{"formula": "GaAl7N8", "sg": "Cm", "case": "Cr on Al's site, an ordered alloy, on the 4b site with 4 N neighbours at a mean 1.89 Å", "xc": "DD-RSH-CAM", "nearest-neighbor Cr-N distance (charge state +1) [Å]": 1.85, "displacement of Cr from the lattice site in charge state +1 [Å]": 0.02, "nearest-neighbor Cr-N distance (charge state 0) [Å]": 1.94, "displacement of Cr from the lattice site in charge state 0 [Å]": 0.06, "nearest-neighbor Cr-N distance (charge state -1) [Å]": 2.05, "displacement of Cr from the lattice site in charge state -1 [Å]": 0.03}
{"formula": "wurtzite AlN", "sg": "P63mc", "case": "Cr on Al's site", "xc": "r²SCAN", "nearest-neighbor Cr-N distance (charge state -2) [Å]": 2.10, "displacement of Cr from the lattice site in charge state -2 [Å]": 0.12}
{"formula": "α-silicon nitride", "case": "Cr interstitial defect (Cr_i)", "xc": "HSE", "nearest-neighbor Cr-N distance (charge state +2) [Å]": 2.13, "nearest-neighbor Cr-N distance (charge state -3) [Å]": 2.25}
{"formula": "InAl7N8", "sg": "Cm", "case": "Cr on Al's site, an ordered alloy, on the 4b site with 4 N neighbours at a mean 1.89 Å", "xc": "HSE", "nearest-neighbor Cr-N distance (charge state -1) [Å]": 2.04, "displacement of Cr from the lattice site in charge state -1 [Å]": 0.11}
{"formula": "h-BN", "sg": "P63/mmc", "case": "Cr on B's site", "xc": "r²SCAN+rVV10", "nearest-neighbor Cr-N distance (charge state +1) [Å]": 1.78, "displacement of Cr from the lattice site in charge state +1 [Å]": 1.03, "nearest-neighbor Cr-N distance (charge state 0) [Å]": 1.84, "displacement of Cr from the lattice site in charge state 0 [Å]": 1.11}